r2SCAN meta-GGA gives Sr₄Zn₄BiAs₃F₄ [I4mm] an enthalpy of mixing ΔH_mix from the P4/nmm end members SrZnBiF and SrZnAsF of 14.07 meV per atom.